{"formula": "Ge2TiSiN4O2", "sg": "P1", "xc": "PBEsol", "modulus of rigidity (Hill average) [GPa]": 52.43, "VRH-averaged elastic modulus E [GPa]": 131.6, "isotropic Poisson ratio (VRH)": 0.255}
{"formula": "WP2(100) surface", "sg": "C2/m, no. 12", "case": "11.1 Å thick layer", "xc": "vdW-DF2", "remark": "doubtful: it includes the strain energy of another functional's geometry", "surface energy σ [J m⁻²]": 1.13}